First-principles data

With r2SCAN, we obtain for orthorhombic La2Co2Si3Ge3 (space group Pmm2) (1/1 superlattice) a mean distance from Ge to its nearest neighbour of 2.322 Å.